Calculated properties

Q: What does r2SCAN with HSE06's shift give for melt-quenched amorphous arsenic-antimony-selenium (31 at.% As, 15 at.% Sb and 54 at.% Se) (remark: a learned potential made the glass; this method failed a lab check: Tauc gap, between like materials)?
A: The computed optical band gap (Tauc) is 1.37 eV.